1. ScZnIn (space group P31m, #157), Mg_Zn center (next to 3 In and 6 Sc), substitution level 1/9: HSE06 energy of substitution 0.52 eV
2. Mg6PtIn2 (space group P31m), Zn substituting for Pt, 1 in 6: HSE12 density of electronic states g(E) within roughly 0.4 eV on either side of the Fermi level 0.294 states/eV per atom
3. LaAgCu, thin film exposing the (110) face, ca. 8 Å thick, in the ordered crystal's own setting: BEEF-vdW vacuum work function 2.69 eV
4. La3Pt2NiIn3 (space group P-62m, #189): PBEsol C33 110.9 GPa, C44 47.59 GPa, Poisson's ratio (Voigt–Reuss–Hill average) 0.366, aggregate compressional wave velocity V_P 3.588 km/s, transverse wave speed c_T in a polycrystalline solid 1.648 km/s, Debye temperature (elastic) 195.4 K
5. ZrSnPt3Se10 (space group P3m1, #156), V_Pt^0 center (site 2 of 3), supercell size: 45 atoms, reference: pure elements: SevenNet-l3i5 (machine-learned potential) (remark: doubtful: it includes the strain energy of another functional's geometry) ΔE_f 2.21 eV
6. HfSn3S6Se2 (space group C2/m, #12), As_S center (next to 3 Sn), substitution level 1/12: r2SCAN+D3(BJ)-ATM total spin moment per cell 1 Bohr magnetons, largest on-site spin moment 0.368 Bohr magnetons
7. AgNCO (space group P21/m, #11), Pb_Ag center, substitution level 1/8: r2SCAN+D3(BJ) energy of substitution 0.30 eV
8. Sr2IrPdO6 (space group P-1), neutral Li interstitial, 30-atom cell: r2SCAN+D3(BJ) density of electronic states g(E) within roughly 0.4 eV on either side of the Fermi level 0.224 states/eV per atom, spin polarisation of the electronic states near the Fermi level -79.61 %, total spin moment per cell 7.999 Bohr magnetons, largest on-site spin moment 1.169 Bohr magnetons
9. Y4Rh3Au (space group P4/mmm, #123), Y_Rh^0 center (site 2 of 2), 32-site supercell: r2SCAN+SOC density of electronic states g(E) within roughly 0.4 eV on either side of the Fermi level 0.584 states/eV per atom
10. Ti3V2CrC6 (space group C2/m, #12): PBEsol cell length a 15.34 Å, unit-cell edge length b 2.954 Å, c 5.142 Å
11. BaCuNiP4 (space group I-4m2, #119): r²SCAN density of electronic states g(E) within roughly 0.4 eV on either side of the Fermi level 0.233 states/eV per atom, E_mix (ref. BaNi2P4 and BaCu2P4, both I4/mmm) -17.11 meV atom⁻¹
12. La2Pd2PAsO2 (space group P4mm, #99), Sn_As center, substitution level 1/4: AM05 density of electronic states g(E) within roughly 0.4 eV on either side of the Fermi level 0.370 states/eV per atom